First-principles data

We ran r2SCAN+rVV10 on MgTeO3·6H2O (R3) and found that its average Bader volume per Mg atom is 4.7 Å3, its average Bader volume per H atom is 1.6 Å3, its average Bader volume per Te atom is 21.6 Å3 and its average Bader volume per O atom is 17.4 Å3.

When Ti3RhGe2 (Immm) is calculated with r2SCAN meta-GGA, the average Bader volume per Ti atom is 10.9 Å3, the average Bader volume per Rh atom is 19.3 Å3 and the average Bader volume per Ge atom is 21.1 Å3.

When Mg8Sn4Bi (Pm-3m) is calculated with r2SCAN meta-GGA, the average Bader volume per Mg atom is 8.8 Å3, the average Bader volume per Sn atom is 57.6 Å3 and the average Bader volume per Bi atom is 37.4 Å3.

We ran r2SCAN meta-GGA on Gd2Mn3Sb4S12 (P-1) and found that its average Bader volume per Gd atom is 16.6 Å3, its average Bader volume per Mn atom is 11.8 Å3, its average Bader volume per Sb atom is 21.8 Å3 and its average Bader volume per S atom is 25.5 Å3.